Computed values

Calculations on the reactant complex of the gas-phase protolysis MoOCl4 + HN(CH3)2 → MoO(N(CH3)2)Cl3 + HCl (spin singlet) with ωB97X-D3(BJ) yield a S_rel (298 K, 1 bar, separated reactants as zero) of -175.9 J/(mol K) and a net Hirshfeld charge on the first reactant moiety of -0.12 e. With transition-state theory on rev-vdW-DF2//r2SCAN+rVV10, we obtain for the reaction O-H* + Ru(EtCp)2 → O-Ru(EtCp)* + EtCpH (Ru(EtCp)2 = bis(ethylcyclopentadienyl)ruthenium) at a full inhibitor layer of HCOOH (bound by HCOOH + OH* → CHO2* + H2O; 1.4 per nm²), less one molecule per cell, on methylated amorphous SiO2 (a model of SiOCH), with 2.8 Si-CH3 and 1.4 OH per nm² (1.45 nm² cell, gas at 10 Pa) (remark: not checked against measurements; one patch of a glass that a learned potential made; the slab may have a lower form; with estimated vibrations) a log10(r_net / s⁻¹) per site at 150 °C, competing reactions neglected of -24.8, a log10(r_net / s⁻¹) per site at 250 °C, competing reactions neglected of -19.3 and a log10(r_net / s⁻¹) per site at 350 °C, competing reactions neglected of -15.8.